Compound	Space group	Case	Theory	Remark	Result
Co at the coherent interface of Ir(111) with Ru(0001)	-	one solute atom per 0.77 nm², matched at 1:1 surface cells, rotated by 0°, Ru strained by 0.5% and 0.5%	r²SCAN	this method missed its lab check; an idealized interface, with no sites tried inside the Ru; the conductor would break within itself first	Rice-Wang ΔW<sub>sep</sub> per solute, solute retained on the cleaved Ru surface (< 0 embrittling) 0.75 eV; solute-induced change in work of separation, with the solute on the Ru side after fracture 0.16 J/m²
Ru(0001) (clean)	-	band of the rock of CH3 bonded to Si (mixed with the rock of CH3 bonded to Ru and Si; the lower in wavenumber of 2 such; one mode per cell) at the reacting site before the step SiMe3* → SiMe2* + Me* (earlier: SiMe3(NMe2) dissociates at its bond to NMe2), 1.0 nm² per periodic cell	r2SCAN+rVV10	such values missed their lab check in r2SCAN+rVV10	harmonic frequency 709 cm-1
gaseous VCl3(OEt)	-	name: trichloro(ethoxo)vanadium	G0W0@ωB97X-D3(BJ)//ωB97X-D3(BJ)	not checked against measurements	E<sub>B</sub> of occupied level 13 (numbered from the HOMO, degenerate levels grouped) 13.4 eV; E<sub>B</sub> of occupied level 14 (numbered from the HOMO, degenerate levels grouped) 13.6 eV; E<sub>B</sub> of occupied level 15 (numbered from the HOMO, degenerate levels grouped) 14.3 eV; E<sub>B</sub> of occupied level 16 (numbered from the HOMO, degenerate levels grouped) 14.5 eV; E<sub>B</sub> of occupied level 17 (numbered from the HOMO, degenerate levels grouped) 15.3 eV; E<sub>B</sub> of occupied level 18 (numbered from the HOMO, degenerate levels grouped) 15.3 eV
non-crystalline In-Zn oxide of metal composition In:Zn = 1:5	-	O atom (bonded to 4 Zn; 3.83 Å from the defect) at interstitial H (charge -1; as a hydroxyl; nearest metals Zn at 2.0 Å, Zn at 2.3 Å, Zn at 2.5 Å, Zn at 2.5 Å and Zn at 2.8 Å)	HSE06 on r2SCAN geometries	such values missed their lab check; a learned potential made the glass; it may ionize in a larger cell; metals trap two of the electrons, and in HSE06 such forms are almost never as stable as charge +1	oxygen-17 quadrupolar coupling C_Q -0.96 MHz
monoclinic zirconium oxide	-	point defect Pd<sub>Zr</sub>, charge -1, spin 1/2, about C1 symmetry, nucleus: Pd with 6 O at 1.97 to 2.25 Å, part of the defect and with the most spin	r2SCAN on HSE06 geometries	-	net unpaired spin inside the atomic Voronoi polyhedron 0.648 electrons
(101)-oriented alpha-cristobalite SiO<sub>2</sub> with 4.9 Q3 Si-OH surface sites per nm²	-	band of the O-H stretch of weakly hydrogen-bonded OH bonded to Si (2 modes per cell) at the reacting site before the step O-HfCl3* + H2O2 → O-HfCl2(OOH)* + HCl (earlier: HfCl4 binds at O-H and loses Cl as HCl), 1.6 nm² per periodic cell	rev-vdW-DF2	not checked against measurements	I<sub>IR</sub> per cell (E ⊥ surface) 75 km/mol
β-Ga2O3	C2/m	interstitial Ni, charge +2, 2 unpaired electrons, no free-carrier scattering, 1e20 defects/cm³	HSE06 (partly with r2SCAN force constants) + T-matrix and Boltzmann transport	the same calculation in r2SCAN missed its lab check on dopants that give free carriers; the defect's scattering is probably a little low; leaves out scattering by the defect's spin or reorientation	average inverse phonon lifetime due to defects at 1.5 THz 6.3 ns⁻¹; average inverse phonon lifetime due to defects at 2 THz 26 ns⁻¹; average inverse phonon lifetime due to defects at 3 THz 130 ns⁻¹; average inverse phonon lifetime due to defects at 4 THz 160 ns⁻¹; average inverse phonon lifetime due to defects at 6 THz 150 ns⁻¹
polar orthorhombic (Pca21) ZrO2 with Sn on 6.25% of the cation sites	-	(111) film at +2% biaxial strain, one quasi-random Zr30Sn2O64 cell, uniform polarization reversal with oxygen crossing the cation planes, through Pbcm	r2SCAN+rVV10	-	volume per cation at the transition state 34.06 Å^3; computed E<sub>g</sub> (at the transition state) 4.17 eV
protonolysis reaction W(NH<sub>2</sub>)Br<sub>4</sub>(g) + NH<sub>3</sub>(g) → W(NH<sub>2</sub>)<sub>2</sub>Br<sub>3</sub>(g) + HBr(g)	-	-	PW6B95-D3(BJ) on a saddle from the learned potential OrbMol-v2	not checked against measurements; DFT didn't confirm this saddle; strong spin-orbit coupling is left out	E<sub>elec</sub>(TS) − E<sub>elec</sub>(separated reactants) on the doublet surface 38.8 kJ mol⁻¹
disilicon dinitride oxide	-	PKA on the Si sublattice, in sinoite (c < b < a), an atom bonded to 3 N and 1 O in a 200-atom cell at 0 K, recoiling along [-1 -0.34 0.94], 36° off-bond, 0.9 Å from the N atom 3.8 Å ahead	r2SCAN molecular dynamics	this method missed its lab check in oxides; from the kinematics of one head-on collision with a free atom	threshold H ion energy for any lasting displacement damage 232 eV; threshold He ion energy for any lasting displacement damage 71.2 eV; threshold B ion energy for any lasting displacement damage 38.7 eV; threshold F ion energy for any lasting displacement damage 32.3 eV; threshold Ar ion energy for any lasting displacement damage 32.1 eV; threshold As ion energy for any lasting displacement damage 39.2 eV
Ca and Nb co-doped wurtzite GaN (16.7% and 8.33% of cation sites, respectively)	-	stress-free, single Ga<sub>36</sub>Ca<sub>8</sub>Nb<sub>4</sub>N<sub>48</sub> special quasirandom structure, collective polarization reversal through the hexagonal-BN-like intermediate	r2SCAN+rVV10	-	volume per cation at the transition state 24.04 Å^3; c/a ratio in the transition-state geometry 1.341; computed E<sub>g</sub> (at the transition state) 1.30 eV
Zn-substituted ZrSi<sub>2</sub>(021) (Si-terminated, one Si → Zn, site depth 5.3 Å)	-	lattice constants c < a < b	rev-vdW-DF2	this method missed its lab check on pure metals	substitutional energy of Zn at the Si site (μ_Zn and μ_Si from the pure solids) 0.74 eV
vacuum-separated ZrO<sub>2</sub> (001) slab containing 6 cation planes and constructed from the non-centrosymmetric orthorhombic structure (space group Pca2_1)	-	polar axis along c, 1×2 supercell (53 Å²) with 2 OH⁻ adsorbed on the positive surface and 2 H⁺ on the negative surface, 2 Gd substituting for Zr and 1 oxygen vacancy, dopants in the outermost cation layer of the positive polar surface	one-shot HSE06 on r2SCAN+rVV10 orbitals and geometries	not checked against measurements; includes a lasting rearrangement of the host; sensitive to the arrangement of H; the k-mesh can miss a band edge; 4f levels left out	ionisation potential at the positive polar surface 7.30 eV; ionisation potential at the negatively polarised face 6.29 eV; E<sub>ea</sub> (positively polarised face) 2.32 eV; EA of the negatively polarized surface 1.30 eV; computed E<sub>g</sub> (counting any surface states) 4.98 eV
unmodified iridium (111)	-	ordered monolayer of the thiol C7H8S (R-SH → RS* + ½ H2, R = benzyl), areal density 3.93 nm⁻², 2-molecule supercell	rev-vdW-DF2	this kind of calculation missed its lab check; such changes were mostly too negative	WF shift vs. uncoated substrate -1.90 eV
HfO<sub>2</sub>(001) (monoclinic, clean surface)	-	surface O atom (bonded to 2 Hf, and to B of the adsorbate; 0.1 Å above the adsorbate-free surface's top heavy atom; one of 2 alike) beside reacted BF3 (split into BF2 (on Hf and O) and F (on Hf)), adsorbed at a surface density of 0.95 × 10¹⁴ per cm²	r2SCAN+rVV10	the surface is metastable, as it has a lower form; other products may be lower	shortest O–Hf bond length 2.12 angstrom; O-Hf bond length (max) 2.26 angstrom; O(surface)-B(adsorbate) bond distance 1.46 angstrom
non-crystalline In-Ga oxide of metal composition In:Ga = 2:1	-	In atom (with a share of the trapped electrons; neighbours O at 2.10, 2.29, 2.37 and 2.45 Å; H at 2.22 Å; nearest metal Ga at 2.71 Å; 1.76 Å from the defect) at an O vacancy with one H 2.8 Å away (charge -1; as H on metal; the missing O was bonded to 2 In and 2 Ga; the metals nearest to the vacant site are In at 1.8 Å, Ga at 1.9 Å, In at 2.2 Å, Ga at 2.5 Å and Ga at 3.6 Å)	r²SCAN	a learned potential made the glass; metals trap two of the electrons, and in HSE06 such forms are almost never as stable as charge +1; includes a lasting rearrangement of the glass	increase in s-electron count within the atomic sphere relative to the same atom without the defect 0.14
bare NiAl(110)	-	C atom (in a molecule with no bond to the surface; bonded to 3 H and Pt; one of 3 alike) of intact adsorbed Pt(MeCp)Me3, coverage 1.08 per nm²	RPBE ΔSCF on r2SCAN+rVV10 geometries	its lab check passed, but had no case like this; the hole is probably overscreened in this small cell; a charge-transfer final state, so the main line may lie higher	C 1s core-level binding energy relative to E<sub>F</sub> (calibrated against one experimental peak) 284.13 eV
amorphous phase of In-Ga-Zn-O with 1:2:1 cation stoichiometry	-	nearest metal to an H on metal at an O vacancy holding two H (charge +2)	r²SCAN	such values missed their lab check; a learned potential made the glass; some sites include a lasting rearrangement of the glass	site-averaged magnitude of the ⁷¹Ga NMR quadrupolar coupling C_Q (4 such Ga sites) 18.0 MHz; minimum absolute ⁷¹Ga quadrupolar coupling constant C_Q among 4 sites where that atom is Ga 9.3 MHz; largest magnitude of the ⁷¹Ga quadrupole coupling constant C_Q over 4 sites where the metal is Ga 27.8 MHz; 1σ spread of the ⁷¹Ga NQCC (C_Q, absolute value) across 4 Ga-occupied sites 8.9 MHz
MIM capacitor of t-phase (P42/nmc) ZrO<sub>2</sub> (100) with its N-terminated TiN(111) top and bottom electrodes shorted	-	8 cation planes thick, polar-phase lattice imposed, pseudocubic Miller indices, fourfold axis in the interface plane along the polar phase's long axis, rock-salt TiN strained to the film, atomically sharp single-domain model	PBEsol with a finer k-mesh on r2SCAN+rVV10 geometries	not checked against measurements; an electrode reconstructed; an electrode reconstructed in the reference capacitor	relative energy (same capacitor with a polar film = 0) 86 meV per formula unit
V_N–2F complex near the Al<sub>2</sub>O<sub>3</sub>/Al<sub>0.25</sub>Ga<sub>0.75</sub>N(0001) interface	-	1.5 Å deep in Al<sub>0.25</sub>Ga<sub>0.75</sub>N, interface 1, Ga-face (0001) Al<sub>0.25</sub>Ga<sub>0.75</sub>N/Al<sub>2</sub>O<sub>3</sub>	HSE06	one site in one model; the defect moves or rebonds away from this site; includes a wider rearrangement of the stack; not checked against measurements	total energy gain from adding 2 free F atoms, charge state +1 throughout 8.33 eV; binding energy relative to 2 free F atoms (positive if bound), Fermi level at mid-gap of Al<sub>0.25</sub>Ga<sub>0.75</sub>N 8.33 eV
B1-phase AlN with Li occupying 2.08% and Hf occupying 4.17% of cation sites	-	σ = 0, single SQS configuration, Al<sub>45</sub>Hf<sub>2</sub>LiN<sub>48</sub>	HSE06 on r2SCAN+rVV10 geometries	not checked against measurements	ΔE<sub>VBM</sub> with respect to the wurtzite phase (aligned at anion sites) 0.18 eV; CBM relative to wurtzite CBM (aligned at the anions) -1.01 eV
product complex of the gas-phase protolysis Ti(N(CH<sub>3</sub>)<sub>2</sub>)4 + HI → Ti(N(CH<sub>3</sub>)<sub>2</sub>)3I + HN(CH<sub>3</sub>)<sub>2</sub>	-	spin singlet	ωB97M-V//ωB97X-D3(BJ)	not checked against measurements	H − H(separated reactants) at 298 K -134.2 kJ mol⁻¹
distorted form of the adsorbate-free c-TaN(100) surface	-	C atom (bonded to 3 H and C; one of 3 alike) of intact adsorbed dicobalt hexacarbonyl tert-butylacetylene, adsorbed at a surface density of 0.65 × 10¹⁴ per cm²	r2SCAN ΔSCF on r2SCAN+rVV10 geometries	not checked against measurements; the thin slab distorts; the surface is metastable, as it has a lower form; a lower magnetic state wasn't used; partly dissociated, with a bond stretched by over 18%; the slab is probably too thin, so it may be 0.4 eV off; the hole is probably overscreened in this small cell; a charge-transfer final state, so the main line may lie higher	core-level C 1s binding-energy shift (relative to C bonded to 3 H and C in gaseous CCTBA, after adding the adsorbate-free surface's work function) -2.52 eV; final-state (screening) part of the C 1s shift (relative to C bonded to 3 H and C in gaseous CCTBA, after adding the adsorbate-free surface's work function) -1.20 eV
Cu	Fm-3m	ordered alloy with Bi on 1 of 16 Cu sites, neutral Cu15Bi cell of symmetry Im-3m, in tension along [110], other stresses relaxed	r²SCAN	-	true stress at 8.1% tensile strain 3.44 GPa; true stress at 8.8% tensile strain 3.26 GPa; true stress at 10% tensile strain 2.55 GPa